Simulation summary

[GGA-PBEsol] hexagonal RaPtSb [P6̄m2, no. 187]: net magnetic moment μ = 0.00 μ_B/atom
[r²SCAN+rVV10] cubic Pt₂Al₃Si [Pn3̄m, no. 224]: net magnetic moment μ = 0.00 μ_B/atom
[r²SCAN] anhydrite-type NaClO₄: net magnetic moment μ = 0.00 μ_B/atom
[r²SCAN] NaMg2CdIn2 [P4/mmm]: net magnetic moment μ = 0.00 μ_B/atom
[vdW-DF-cx] BiAsF6 [R3]: net magnetic moment μ = 0.00 μ_B/atom
[r²SCAN] AgInSnS4 [Imma]: net magnetic moment μ = 0.00 μ_B/atom
[r²SCAN] tetragonal CdAl₂SnP₄ [I4̄2m, no. 121]: net magnetic moment μ = 0.00 μ_B/atom
[r²SCAN+rVV10] In2MoS2 [P-6m2]: net magnetic moment μ = 0.00 μ_B/atom
[r²SCAN+rVV10] trigonal Ca₃Au₂Zn₂P₄ [P3̄m1, no. 164]: net magnetic moment μ = 0.00 μ_B/atom
[r²SCAN+D4] ScZr2O5Br [Pmn21]: net magnetic moment μ = 0.00 μ_B/atom
[r²SCAN+rVV10] orthorhombic NiO₂ [Pnnm, no. 58]: net magnetic moment μ = 0.00 μ_B/atom
[r²SCAN+rVV10] cubic LiLa₃S₄ [Pm3̄m, no. 221]: net magnetic moment μ = 0.00 μ_B/atom
[HSE] orthorhombic Pb₂MgO₅ [Cmcm, no. 63]: net magnetic moment μ = 0.00 μ_B/atom
[r²SCAN] KBH4 [R3m]: net magnetic moment μ = 0.00 μ_B/atom
[r²SCAN] hexagonal Li₄(BH₄)I₃ [P6₃mc, no. 186]: net magnetic moment μ = 0.00 μ_B/atom
[r²SCAN] cubic Pd₂AlGe [Fm3̄m, no. 225]: net magnetic moment μ = 0.00 μ_B/atom